DFT results

trigonal zinc indium antimonide (Zn₂InSb₂) (P3̄m1) | MACE-MPA-0 (machine-learned potential) (remark: without LO-TO splitting) | highest zone-center phonon: 140 cm-1
rhombohedral calcium titanium chloride (CaTiCl₆) (R3̄) | r2SCAN (remark: without LO-TO splitting) | highest zone-center phonon: 333 cm-1
Y4SeS2 (R-3m) | PBEsol (remark: without LO-TO splitting) | highest zone-center phonon: 313 cm-1
rhombohedral molybdenum gallium carbide (Mo₂GaC) (R3̄m) | PET-MAD-S 1.6 (machine-learned potential) (remark: without LO-TO splitting) | highest zone-center phonon: 607 cm-1
ZnCdSn4O6 (Pm) | MACE-MPA-0 (machine-learned potential) (remark: without LO-TO splitting) | highest zone-center phonon: 533 cm-1
monoclinic intermetallic Ag₃Sn₅ (Cm) | PET-MAD-S 1.6 (machine-learned potential) (remark: without LO-TO splitting) | highest zone-center phonon: 153 cm-1
Cd5S3SeTe (R3m) | SevenNet-l3i5 (machine-learned potential) (remark: without LO-TO splitting) | highest zone-center phonon: 238 cm-1
orthorhombic Cd₂Pb₃S₃Se₂ (Imm2) | PET-OMat-S (machine-learned potential) (remark: without LO-TO splitting) | highest zone-center phonon: 227 cm-1